r²SCAN gives MgY2 (P4/mmm) a density of states N(E) averaged over approximately EF ± 0.4 eV of 1.226 states/eV per atom. PBEsol gives Nb substituting for Hf (site 1 of 2) in Hf4C2SbAs (P-6m2) (1 in 16) a density of states N(E) averaged over approximately EF ± 0.4 eV of 0.397 states/eV per atom. SOGGA gives neutral In on the Ti site in Zr4TiIn5 (P4/mmm) (40-atom cell) a density of states N(E) averaged over approximately EF ± 0.4 eV of 0.685 states/eV per atom. PBEsol+U gives WAlO4 (Cmmm) a density of states N(E) averaged over approximately EF ± 0.4 eV of 0.072 states/eV per atom. HSE06 predicts that an Y dopant on a Zr site in ZrNiGa (P-62m) (1 in 9) has a density of states N(E) averaged over approximately EF ± 0.4 eV of 0.271 states/eV per atom. r2SCAN-L gives Pb3Sn2HgSe6 (P-1) a density of states N(E) averaged over approximately EF ± 0.4 eV of 0.154 states/eV per atom. r²SCAN predicts that an Au dopant on a Pd site in SrPd4Bi2 (I4/mcm) (6.25% Au) has a density of states N(E) averaged over approximately EF ± 0.4 eV of 0.477 states/eV per atom. r2SCAN+D3(BJ)-ATM gives a neutral Sc-site vacancy (site 2 of 2) in Sc3TiN4 (Cmmm) (32-atom cell) a density of states N(E) averaged over approximately EF ± 0.4 eV of 0.094 states/eV per atom. PBEsol gives Ca2S (R-3m) a density of states N(E) averaged over approximately EF ± 0.4 eV of 0.497 states/eV per atom. PBEsol gives a Fe dopant on a Cu site in CoAg2Cu (Pmm2) (1 in 8) a density of states N(E) averaged over approximately EF ± 0.4 eV of 0.844 states/eV per atom, a spin polarization around the Fermi energy of -63.28 %, a cell spin magnetic moment of 15.95 μ_B and a maximum spin magnetic moment on a single atom of 2.907 μ_B. PBEsol predicts that a sheet of TaS2 has a density of states N(E) averaged over approximately EF ± 0.4 eV of 0.438 states/eV per atom. HSE06 predicts that TaMo2 (P-3m1) has a density of states N(E) averaged over approximately EF ± 0.4 eV of 0.437 states/eV per atom.